Computed values

Formula; Space group; System; Method; Remark; Result
bare monoclinic HfO2(-111); -; "surface Hf atom (bonded to 5 O, and to F of the adsorbate; 1.2 Å below the adsorbate-free surface's top heavy atom) beside reacted ClF3 (split into ClF (on O) and 2 × F (on Hf)), coverage 0.76 per nm²"; r2SCAN on r2SCAN+rVV10 geometries; other products may be lower; "atoms-in-molecules (AIM) charge on Hf in the ground state 2.62 e; Bader charge on core-ionised Hf, counting the hole's positive charge 2.77 e"
HfO4Zr; Pc; H interstitial adjacent to a C substitutional on O, polar orthorhombic phase, Hf and Zr in alternate (001) planes, charge -1, on the O site with 2 Hf at 2.12 to 2.24 Å and 2 Zr at 2.15 to 2.26 Å, atom: Hf with 6 O at 2.04 to 2.27 Å, 1 C at 2.18 Å and 1 H at 2.18 Å, 2.2 Å from the defect; DFT-r2SCAN; -; "QTAIM atomic charge of Hf in the ground state 2.55 e; Δq_Bader(Hf) relative to the pristine bulk -0.11 e"
α-quartz O2Si; -; Hf substitutional on Si adjacent to a F substitutional on O, charge +1, atom: Hf with 6 O at 1.89 to 2.84 Å, part of the defect; DFT-r2SCAN; -; QTAIM atomic charge of Hf in the ground state 2.60 e